{"compound": "Mo2W5", "space_group": "R-3m, No. 166", "method": "PET-MAD-S 1.6 (machine-learned potential)", "bulk modulus K [GPa]": 228}
{"compound": "ordered In0.5Ga0.5P0.5Sb0.5", "space_group": "P2221, No. 17", "system": "cell parameters taken from InAlPSb", "method": "PET-MAD-S 1.6 (machine-learned potential)", "bulk modulus K [GPa]": 54}
{"compound": "C18H8Se4", "space_group": "P21/c, No. 14", "method": "rVV10", "bulk modulus K [GPa]": 14}
{"compound": "Co4Ga3Sn", "space_group": "R-3m, No. 166", "method": "MACE-MPA-0 (machine-learned potential)", "bulk modulus K [GPa]": 163}
{"compound": "MoRuAl", "space_group": "P-6m2", "method": "r²SCAN", "bulk modulus K [GPa]": 230}
{"compound": "Rh7Pt", "space_group": "Fmm2, No. 42", "method": "PET-OMat-S (machine-learned potential)", "bulk modulus K [GPa]": 253}
{"compound": "ZrPt6Al", "space_group": "P4/mmm, No. 123", "method": "MACE-MPA-0 (machine-learned potential)", "bulk modulus K [GPa]": 235}
{"compound": "alpha-Sn", "space_group": "Fd-3m, No. 227", "observed": "bulk modulus = 42.6 GPa (α (diamond cubic))", "method": "GGA-PBEsol", "bulk modulus K [GPa]": 42}